{"compound": "orthorhombic Cd5MgTe6", "space_group": "C222, No. 21", "method": "SevenNet-l3i5 (machine-learned potential)", "average volume per atom [Å^3/atom]": 36.0}
{"compound": "Zn2Y", "space_group": "Fd-3m", "method": "DFT (r2SCAN)", "electron-phonon coupling constant λ": 0.503, "electron mean free path (EMFP) at 300 K [nm]": 4.587}
{"compound": "cubic Ga3BN4", "space_group": "P-43m, No. 215", "method": "DFT (LDA)", "formation energy per atom [eV/atom]": -0.82}
{"compound": "rhombohedral CdCN2 (cadmium carbodiimide)", "space_group": "R-3m, No. 166", "system": "+4.5% shear strain between [0001] and [11-20]", "method": "N12", "lowest ω_opt(Γ) (< 0 if imaginary) [1/cm]": 171.9}
{"compound": "rhombohedral CsSrF3 (cesium strontium trifluoride)", "space_group": "R-3c, No. 167", "method": "DFT (r2SCAN)", "low-frequency dielectric constant": 13.1}
{"compound": "tetragonal TaAs (tantalum monoarsenide)", "space_group": "I4_1md, No. 109", "method": "DFT-PBEsol", "C44 [GPa]": 95.71, "Hill-averaged Poisson ratio": 0.278, "polycrystalline longitudinal elastic wave velocity vl [km s⁻¹]": 5.106, "transverse acoustic velocity vT in polycrystalline form [km s⁻¹]": 2.831, "Debye temperature derived from elastic moduli [K]": 364.5}
{"compound": "trigonal Y2Se3 (diyttrium triselenide)", "space_group": "P-3m1, No. 164", "method": "GW (G0W0@r2SCAN)", "theoretical band gap [eV]": 2.15}
{"compound": "tetragonal Zn3MgSr", "space_group": "I-4m2, No. 119", "method": "DFT-PBEsol", "lowest ω_opt(Γ) (< 0 if imaginary) [1/cm]": 99.20, "basal-plane resistivity due to electron-phonon scattering at 300 K [uOhm cm]": 12.53, "phonon-limited resistivity along the c axis at 300 K [uOhm cm]": 14.32, "electron-phonon coupling constant λ": 0.437, "electron mean free path (EMFP) at 300 K [nm]": 8.045}
{"compound": "CaCu2SiAs", "space_group": "I4mm", "method": "r2SCAN+rVV10", "formation energy per atom [eV/atom]": -0.54}
{"compound": "trigonal Hg6S2Se3Te", "space_group": "P3m1, No. 156", "method": "PET-OMat-S (machine-learned potential)", "remark": "without LO-TO splitting", "highest optical phonon frequency at Γ [1/cm]": 238}
{"compound": "tetragonal SrBa2NSb", "space_group": "P4/mmm, No. 123", "method": "optPBE-vdW", "remark": "without LO-TO splitting", "highest optical phonon frequency at Γ [1/cm]": 136}
{"compound": "trigonal Al2AsSb", "space_group": "P3m1, No. 156", "method": "DFT (LDA)", "K0 [GPa]": 64}
{"compound": "cubic ZnBe3Se4", "space_group": "P-43m, No. 215", "system": "at 10 GPa", "method": "DFT-PBEsol", "average volume per atom [Å^3/atom]": 16.3}
{"compound": "Ba2SrSnO", "space_group": "P4/mmm", "method": "MS0", "remark": "doubtful: the cell and its end members may not have kept one structure", "energy relative to the composition-weighted average of Ba3SnO and Sr3SnO in their Pm-3m forms [meV per atom]": 19.75}
{"compound": "CsLaTe2", "space_group": "R3m", "method": "DFT-PBEsol", "modulus of rigidity (Hill average) [GPa]": 13.29, "E_VRH [GPa]": 34.10, "C11 [GPa]": 42.07, "C12 [GPa]": 17.74, "C13 [GPa]": 17.30, "C33 [GPa]": 47.52}
{"compound": "Mg4S2SeTe", "space_group": "C2/m", "method": "hybrid DFT (HSE06)", "theoretical band gap [eV]": 1.65}